{"formula": "clean Cu(111) surface", "case": "surface Cu atom (bonded to H and 9 Cu; level with the adsorbate-free surface's top heavy atom; one of 3 alike) beside the adsorbed product of the step Me* → CH2* + H* (earlier: Me is adsorbed alone), adsorbed at an areal density of 1.14/nm²", "xc": "r²SCAN on r²SCAN+rVV10 geometries", "remark": "the product may have lower forms", "Cu Bader charge (ground state) [e]": 0.07, "Bader charge of Cu with the core hole (hole charge included) [e]": 0.56, "CLS_max − CLS_min for Cu 2p3/2 over like atoms (initial state) [eV]": 0.09}